Simulation summary

monoclinic Cu5Sn [C2/m] by r2SCAN meta-GGA -> density of states within about 0.2 eV of the Fermi energy 0.257 states/eV per atom
orthorhombic V5Si [Cmmm] by r2SCAN meta-GGA (remark: without LO-TO splitting) -> ω_max(Γ) 396 cm-1
orthorhombic Sc3InO4Cl2Br2 [Fmm2] by HSE06+D3(BJ) -> calculated VBM–CBM gap 4.02 eV
β-Si3N4 [P6_3/m], -1.5% [11-20] uniaxial strain by DFT (PBEsol) -> strain energy per atom 2.280 meV/atom, uniaxial stress σ (positive in tension) -4.601 GPa
cubic BaSrZnMoO6 [F-43m] by vdW-DF-C09 -> mean atomic volume 12.8 A^3/atom
hexagonal Hf4ZnAlN2 [P-6m2] by DFT (PBEsol) -> frequency of the lowest Γ-point optical mode (negative values denote imaginary frequencies) 54.24 cm-1
orthorhombic La3In2 [Immm], ε_biax = -3.6% in the (010) plane, all other strains zero by DFT (PBEsol) (remark: without LO-TO splitting) -> ω_max(Γ) 174 cm-1
hexagonal LaIrGe [P-6m2] by HISS+SOC -> mean atomic volume 22.4 A^3/atom
monoclinic SrMg2In3Pd2 [Cm] by optPBE-vdW -> density of states within about 0.4 eV of the Fermi energy 0.447 states/eV per atom
LaYO3 [P21/m] by DFT (PBEsol) -> calculated lowest direct band-gap energy E_dir 4.107 eV
Ga3SbN3As [P3m1] by DFT (PBEsol) (remark: without LO-TO splitting) -> ω_max(Γ) 700 cm-1
monoclinic Hg2Zn2SeS3 [C2] by DFT (PBEsol) -> isotropic aggregate VP 3.877 km/s, transverse acoustic velocity vT in polycrystalline form 1.893 km/s, Debye temperature from elastic wave velocities 223.4 K
rhombohedral Na3PS3 [R3m] by SevenNet-l3i5 (machine-learned potential) -> mean atomic volume 23.4 A^3/atom
LuF3 [Pm-3m], started as Pm-3m by HSEsol+SOC -> calculated VBM–CBM gap 8.73 eV
orthorhombic Cu2CdGeS2Se2 [Fmm2], (001) in-plane biaxial strain of -3.6% by HSE06 hybrid DFT -> lattice parameter along the a axis 7.672 Å, lattice parameter b 7.734 Å, lattice parameter c 11.37 Å, density 5.259 g cm⁻³, average nearest-neighbour interatomic distance 2.323 Å, smallest first-neighbour distance of sulfur 2.251 Å
rhombohedral RbAlC2O6 [R-3] by SevenNet-0 (machine-learned potential) -> VRH shear modulus G 27.59 GPa, aggregate Young's modulus Y (VRH) 68.94 GPa, C11 152.0 GPa, C12 23.29 GPa, C13 26.36 GPa, C33 38.78 GPa